Calculated properties

InCu₃Ni₂ (space group P6/mmm, No. 191) | DFT-r2SCAN | modulus of rigidity (G): 58.6 GPa | elastic modulus: 155 GPa | transverse contraction ratio: 0.33 | ρ_calc: 8.87 g cm⁻³ | bulk modulus (K): 149 GPa | universal elastic anisotropy index: 0.28
Au₅As (space group Amm2, No. 38) | DFT-r2SCAN | 5d-projected local density of states at the Fermi level per eV per gold atom: 0.076 | 4s-projected local density of states at the Fermi level per eV per arsenic atom: 0.022 | 4p-projected local density of states at the Fermi level per eV per arsenic atom: 0.42
CsKNaCl3 (space group P21/m) | r2SCAN+rVV10 | density of states effective mass for electrons: 0.44 mₑ | conduction-band effective DOS at 300 K: 7.3e+18 cm^-3 | energy difference between the first and second conduction bands: 0.70 eV | hole effective mass: 2.5 mₑ | valence-band density-of-states effective mass: 5.3 mₑ | effective density of states in the valence band at 300 K: 3.1e+20 cm^-3
Zn₃RhSr (space group P4/nmm, No. 129) | DFT-r2SCAN | ε2^inter(3 eV): 6.5 | ε2^inter(5 eV): 5.5
Ni₄Fe₂Ca₃ (space group C2/m, No. 12) | DFT-r2SCAN | Fe 3d electron count per atom (filled states): 6.7 | centroid of the occupied Fe 3d PDOS (EF = 0): -2.95 eV | Ni 3d electron count per atom (filled states): 9.0 | centroid of the occupied Ni 3d PDOS (EF = 0): -1.96 eV
AgLaSbF (space group P4/nmm, No. 129) | DFT-r2SCAN | La 5d electron count per atom (filled states): 1.6 | barycentre of the filled part of the La 5d band referenced to the valence band edge Ev: -3.97 eV | La 4f electron count per atom (filled states): 0.2 | barycentre of the filled part of the La 4f band referenced to the valence band edge Ev: -2.79 eV | Ag 4d electron count per atom (filled states): 9.8 | barycentre of the filled part of the Ag 4d band referenced to the valence band edge Ev: -5.09 eV
V₅Se₂S₆ (space group C2/m, No. 12) | DFT-r2SCAN | closest V–S contact distance: 2.29 Å | closest V–Se contact distance: 2.54 Å
C₃H₆MnN₄O₄ (space group Pca2₁, No. 29) | r2SCAN+rVV10 | average QTAIM atomic volume of Mn: 10.1 Å3 | average QTAIM atomic volume of C: 6.8 Å3 | average QTAIM atomic volume of O: 16.6 Å3 | average QTAIM atomic volume of N: 12.5 Å3 | average QTAIM atomic volume of H: 3.1 Å3